Calculated properties

Calculations on WGeSi in Amm2, #38 (+1% uniaxial deformation along [010]) with SevenNet-l3i5 (machine-learned potential) yield a strain energy of 1.344 meV atom⁻¹ and a stress along the uniaxial loading direction (positive for tension) of 2.944 GPa.

Calculations on Al5GaPAs5 in P3m1, #156 (under biaxial strain of -0.75% in the (0001) plane) with GFN1-xTB (tight binding) yield a strain energy of 1.035 meV atom⁻¹ and an average in-plane normal stress (+ tensile, − compressive) of -1.101 GPa.

With MACE-MPA-0 (machine-learned potential), we obtain for Mg2SSe in P4/mmm (+1.5% uniaxial strain along [110], other dimensions held) a strain energy of 1.578 meV atom⁻¹ and a stress along the uniaxial loading direction (positive for tension) of 1.685 GPa.

Calculations on a 2D sheet of TiHfS2Se2 (+0.8% uniaxial strain along the shortest lattice vector) with DFT-PBE yield a strain energy of 0.344 meV atom⁻¹ and a uniaxial membrane stress (negative in compression) of 0.516 N/m.